Calculated properties

BaLa2Sc2O7 [P42/mnm, tetragonal], 300 K; r²SCAN; median phonon mean free path for heat conduction 42 nm; median speed of heat-carrying phonons 2.8 km s⁻¹; median heat-carrier lifetime 15 ps
BeP2 [P21/c], at 600 K; r²SCAN; median phonon mean free path for heat conduction 180 nm; median speed of heat-carrying phonons 4.6 km s⁻¹; median heat-carrier lifetime 35 ps